Crystal & Space group & System & Method & Lowest optical phonon at the zone centre (negative if imaginary) [cm⁻¹] \\
\hline
Al$_{2}$In$_{3}$P$_{3}$Sb$_{2}$ & R3m, rhombohedral & applied [11-20]–[0001] shear of +0.75% & PBEsol & 28.22 \\